monoclinic ZrO2 (P21/c), Si on Zr's site next to interstitial H, charge 0, spin 1/2, about C1 symmetry, nucleus: O with 1 Si at 1.64 Å and 2 Zr at 2.16 to 2.17 Å, 1.64 Å from the atom with the most spin by r²SCAN on HSE06 geometries (remark: this charge is never the stable one) -> ¹⁷O NQCC 2.21 MHz, Voronoi spin population of the atom 0.032 electrons